Simulation summary

Calculations on CeThNi4Al2 (P-6m2) with r2SCAN meta-GGA yield a mass per unit volume of 8.02 g/cm^3, an E_compound − E_competing phases of 20 meV/atom, an E_coh of 4.99 eV atom⁻¹ and a Fermi-level density of states of 0.67 per eV per atom.
With r2SCAN meta-GGA, we obtain for K2MnVO4 (I-4) (remark: the magnetic order is undecided) a maximum atomic magnetic moment μ_max of 3.84 Bohr magnetons, a μ0M of 0.00 T and an energy of the lowest non-ferromagnetic order relative to the ferromagnetic state of -18.2 meV per magnetic atom.
Calculations on CrPaF7 (Imma) with r²SCAN+U yield an average volume per atom of 18.3 A^3/atom.
Calculations on Cs2TlAcI6 (Fm-3m) with HSEsol yield a computed Eg of 3.76 eV.
Calculations on MnIr3C (Pm-3m) with r2SCAN meta-GGA yield a magnetization M of 0.00 Bohr magnetons per atom.
With DFT (PBE), we obtain for Li2MgSi (F-43m) a mass per unit volume of 1.70 g/cm^3, an E_compound − E_competing phases of 10 meV/atom and an E_coh of 2.56 eV atom⁻¹.
Calculations on Ti3MoAs2 (P21/m) with r2SCAN meta-GGA yield a mass per unit volume of 6.83 g/cm^3, an E_compound − E_competing phases of 55 meV/atom, an E_coh of 5.03 eV atom⁻¹ and a Fermi-level density of states of 0.44 per eV per atom.
Calculations on SrCaNb2O6 (Pmn21) with r2SCAN meta-GGA yield an average volume per atom of 12.7 A^3/atom.
Calculations on BiGeTe3 (P-31m) with r²SCAN+rVV10 yield a mass per unit volume of 6.48 g/cm^3, an E_compound − E_competing phases of -38 meV/atom and an E_coh of 3.01 eV atom⁻¹.
Calculations on Ti3Pt3ZnSb2 (P3m1) (compare: mixture) with DFT-LDA yield a computed LDA band gap of 0.15 eV.
Calculations on BaAs2 (Pc) with DFT (PBE) yield a magnetization M of 0.00 Bohr magnetons per atom.
With DFT (PBEsol), we obtain for RbCdBrCl2 (P4/mbm) a computed lowest direct bandgap of 2.06 eV.
Calculations on YZnF5 (I-4m2) with DFT (PBE) yield a magnetization M of 0.00 Bohr magnetons per atom.
Experimentally, KIO3 (P1) has an optical gap of 4.02 eV (single crystal, 298 K, optical absorption edge). With r2SCAN meta-GGA, we obtain for rhombohedral KIO3 (R3m) a computed lowest direct bandgap of 2.93 eV.
With r2SCAN meta-GGA, we obtain for ZrTiNi4Si4 (P4/mmm) a formation energy from the elements of -0.74 eV atom⁻¹.
With r2SCAN meta-GGA, we obtain for NaCdPb (Pnma) a formation energy from the elements of -0.17 eV atom⁻¹.